Task: estimate the r2SCAN-D4//ωB97X-D3(BJ) result for gaseous CoCp(CO)(OH2)⁺ (doublet, cation of: aqua(carbonyl)(cyclopentadienyl)cobalt).
Answer: electronic energy of the quartet relative to the doublet 0.79 eV

Task: estimate the B2GP-PLYP-D3(BJ)//ωB97X-D3(BJ) result for gaseous Ni(OH)(hfac)⁺ (doublet, cation of: (hexafluoroacetylacetonato)(hydroxo)nickel) (remark: a ground state's spin is unsure).
Answer: electronic energy of the quartet relative to the doublet 0.04 eV